First-principles data

In experiments on bulk ZnO (P63mc), the band gap is 3.37 eV (300 K). HSEsol gives the (001) surface plane of rock-salt ZnO [Fm-3m] (film thickness 8.5 Å) a calculated lowest direct band-gap energy E_dir of 3.768 eV.

r²SCAN predicts that monoclinic Ba2Mg3Hf2Co2 [P2/m] (remark: doubtful: it includes the strain energy of another functional's geometry) has a ΔE_f of 0.23 eV per atom.

WC gives P substituting for Se (next to 4 Cd) in MgCd2Se3 [P3m1] (1 in 12) (remark: doubtful: the moment doesn't fit the electron count, so bands are partly filled on this k-mesh) a calculated largest spacing between adjacent energy levels near the Fermi level of 0.672 eV and a calculated E_LUMO − E_HOMO of 0.000 eV.

GGA-PBEsol predicts that rhombohedral In3GaAlP5 [R3m] has a cell parameter a of 4.034 Å and a c-axis lattice parameter of 49.60 Å.

PBE+D3(BJ) predicts that substitutional arsenic on the sulfur site (As_S) (next to 3 Ta) in hexagonal ordered Ta0.5Nb0.5S2 [P-6m2] (1 out of 16) has a D(E) averaged from about 0.4 eV below to about 0.4 eV above E_F of 0.639 states/eV per atom.

SevenNet-l3i5 (machine-learned potential) predicts that neutral lithium in an interstitial position (Li_i) in rhombohedral Sb2Se3 [R-3m] (35-atom supercell, Se-rich conditions) (remark: doubtful: it includes the strain energy of another functional's geometry) has a formation energy E_f of -1.21 eV.

HSE gives a sheet of GeBi2Te4 [R-3m] (1 layer) an ionization potential (IP) of 5.49 eV.

In experiments on ZnSe (F-43m), the formation enthalpy is -163 kJ/mol. GGA-PBE predicts that wurtzite ZnSe [P63mc] (remark: doubtful: it includes the strain energy of another functional's geometry) has a ΔE_f of -0.70 eV per atom.

PBE+D3(BJ) predicts that a sheet of ZrSSe [P3m1] (2 layers) (remark: doubtful) has an ionization potential (IP) of 5.78 eV.

PET-OMAD-S (machine-learned potential) gives orthorhombic PdAuSn8 [C222] a ΔE_f of -0.21 eV per atom.

GGA-PBEsol gives monoclinic ordered Sc0.6Ga0.4N [C2/m] a hole eff. mass (directional harmonic avg.) of 0.461 m_e, an isotropic shear modulus μ (Hill approximation) of 127.8 GPa, an E_Hill of 318.9 GPa, a ν_H of 0.248 and a longitudinal sound speed in the polycrystalline material of 8.404 km/s.

HSE06@PBE predicts that trigonal HfSSe [P3m1] has a calculated largest spacing between adjacent energy levels near the Fermi level of 0.933 eV and a calculated E_LUMO − E_HOMO of 0.933 eV.